Computed values

Task: estimate the r2SCAN+rVV10 result for Cd(OH)Cl [P-3m1].
Answer: shear modulus 16 GPa and Young's modulus 41 GPa

Q: What does r2SCAN meta-GGA give for hexagonal Re4RuC3 [P-6m2]?
A: The shear modulus is 222 GPa and the Young's modulus is 562 GPa.

Q: What does r2SCAN meta-GGA give for monoclinic Rb3Ba10Cu2Nb15O50 [P2/m]?
A: The shear modulus is 53 GPa and the Young's modulus is 136 GPa.

Task: estimate the r2SCAN meta-GGA result for orthorhombic Nb2N3 [Immm].
Answer: shear modulus 110 GPa and Young's modulus 289 GPa

Task: estimate the r2SCAN meta-GGA result for tetragonal MgGa2SnN4 [P-42_1c].
Answer: shear modulus 82 GPa and Young's modulus 211 GPa

Task: estimate the r2SCAN meta-GGA result for hexagonal TiMnSn4 [P6_222].
Answer: shear modulus 34 GPa and Young's modulus 88 GPa

Q: What does r2SCAN meta-GGA give for rhombohedral LiCa3RuO6 [R-3c]?
A: The shear modulus is 63 GPa and the Young's modulus is 161 GPa.

Task: estimate the r2SCAN meta-GGA result for rhombohedral Nb3Fe3Si2 [R-3m].
Answer: shear modulus 102 GPa and Young's modulus 260 GPa

Task: estimate the r2SCAN+rVV10 result for tetragonal CsAlTe2 [I4/mcm].
Answer: shear modulus 13 GPa and Young's modulus 32 GPa

Task: estimate the r2SCAN meta-GGA result for tetragonal YBiOS2 [P4/nmm].
Answer: shear modulus 26 GPa and Young's modulus 70 GPa

Task: estimate the r2SCAN meta-GGA result for tetragonal Ti4Nb4Re4Hg3 [I4/mmm].
Answer: shear modulus 89 GPa and Young's modulus 228 GPa

Task: estimate the r2SCAN meta-GGA result for GaNb2O5 [P21/m].
Answer: shear modulus 17 GPa and Young's modulus 47 GPa

Q: What does r2SCAN meta-GGA give for NaSi19C18H15 [P1]?
A: The shear modulus is 35 GPa and the Young's modulus is 85 GPa.

Q: What does r2SCAN meta-GGA give for tetragonal Ba4W3TeO16 [P-4]?
A: The shear modulus is 26 GPa and the Young's modulus is 69 GPa.

Q: What does r2SCAN meta-GGA give for monoclinic Li4MgZr3N6 [Cm]?
A: The shear modulus is 106 GPa and the Young's modulus is 257 GPa.

Task: estimate the r2SCAN meta-GGA result for BaZr4Tc3Sb [I4/mmm].
Answer: shear modulus 39 GPa and Young's modulus 97 GPa